Calculated properties

palladium nickel sulfide (Pd3NiS4) (P42/m, No. 84), neutral vacancy on the palladium sublattice (V_{Pd}) (site 1 of 2), cell size N_atoms = 32 by DFT-LDA => calculated gap between filled and empty levels 0.000 eV
strontium lanthanum nickel oxide (SrLaNiO4) (Cmcm, No. 63), zirconium substitutional on lanthanum (Zr_{La}), 1 of 4 replaced by r2SCAN meta-GGA => lattice constant a 5.348 Å, lattice constant b 12.42 Å, lattice constant c 5.424 Å, change in volume per atom 0.158 %
MgSnSb2 (I-42d), In substituting for Mg, 1 in 10 by DFT (PBEsol) => calculated gap between filled and empty levels 0.000 eV
NiWO4 (nickel(II) tungstate) (P2/c, No. 13), scandium substitutional on tungsten (Sc_{W}), 1 of 4 replaced by DFT (PBEsol) (remark: not the ground state) => calculated gap between filled and empty levels 0.000 eV
Y2CoAl intermetallic (P4/mmm, No. 123), tin substitutional on aluminum (Sn_{Al}), 1 of 8 replaced by r2SCAN meta-GGA => density of states within about 0.4 eV of the Fermi level 0.448 states/eV per atom, spin polarisation near the Fermi level 17.54 %, net spin moment of the cell 7.195 μB, largest spin moment on one atom 1.612 μB
calcium iridium gallium silicide (Ca2Ir2GaSi) (P4mm, No. 99), magnesium substitutional on calcium (Mg_{Ca}) (8-fold site), 1 of 8 replaced by rev-vdW-DF2 (remark: doubtful: it includes the strain energy of another functional's geometry) => substitution energy 0.80 eV
TaW4 intermetallic (I4/m, No. 87), neutral tungsten-on-tantalum antisite defect (W_{Ta}), cell size N_atoms = 25 by HSE06 hybrid DFT => density of states within about 0.4 eV of the Fermi level 0.285 states/eV per atom
COTi2, (110)-oriented slab, thickness ~8 Å, Ni replacing the outermost Ti atoms by DFT (PBEsol) => work function 5.29 eV
AuAl intermetallic (P4/nmm, No. 129), (001) surface, 5.3-Å-thick slab by WC => surface energy 0.91 J/m2
C2MgO6Sn (R-3, No. 148), gallium substitutional on carbon (Ga_{C}), 1 of 14 replaced by DFT (PBEsol) => net spin moment of the cell 1 μB, largest spin moment on one atom 0.057 μB
CSi5 (P2/m, No. 10), neutral helium interstitial defect (He_{i}), cell size N_atoms = 24 by DFT (PBEsol) => density of states within about 0.4 eV of the Fermi level 0.130 states/eV per atom
CCaNNi (P4/nmm, No. 129), boron substitutional on nitrogen (B_{N}), 1 of 8 replaced by r2SCAN meta-GGA => density of states within about 0.4 eV of the Fermi level 0.323 states/eV per atom